Simulation summary

[r²SCAN+rVV10] rock salt AlN with Mg on 25% of the cation sites and V on 12.5% of the cation sites, stress-free, one quasi-random Al30Mg12V6N48 cell: effective number of nearest neighbors of Al = 5.8, average length of bonds to Al = 2.032 Å, effective number of nearest neighbors of V = 4.6, average length of bonds to V = 1.918 Å, effective number of nearest neighbors of Mg = 5.9, average length of bonds to Mg = 2.122 Å
[PW6B95-D3(BJ)//ωB97X-D3(BJ)] product complex in the WBr4 + SiBrCl3 abstraction channel of the gas-phase WBr5 + SiCl3 reaction, spin multiplicity 3 (remark: not checked against measurements; strong spin-orbit coupling is left out): ΔH(298 K) relative to separated reactants = -202.9 kJ mol⁻¹
[r²SCAN ΔSCF on r²SCAN+rVV10 geometries] pristine (0001) facet of β-phase Si3N4, N atom (bonded to 2 C and Ti, and to Si of the surface; one of 3 alike) of intact adsorbed Ti(NMe2)4, adsorbed at an areal density of 0.67/nm² (remark: not checked against measurements; the surface is metastable, as it has a lower form; at best metastable, as a reacted form is lower): shift in nitrogen 1s binding energy from that of nitrogen bonded to 2 C and Ti in gaseous tetrakis(dimethylamino)titanium = 2.45 eV, initial-state part of the N 1s shift (relative to N bonded to 2 C and Ti in gaseous Ti(NMe2)4) = 3.57 eV, final-state (screening) part of the N 1s shift (relative to N bonded to 2 C and Ti in gaseous Ti(NMe2)4) = -1.12 eV
[DFT-PBEsol] Co [P63/mmc], (10-11) surface, 16.9 Å slab, relaxed in the 1×1 cell, cut between atomic planes 1.56 Å apart, for the Co atom 0.29 Å below the outermost atom: vertical shift from the bulk lattice site (positive towards the vacuum) = -0.02 Å, lateral displacement relative to the bulk-terminated position = 0.01 Å, Bader effective charge Q = -0.02 e, d_min(Co-Co) = 2.419 Å, magnetic moment on the atom = 1.73 Bohr magnetons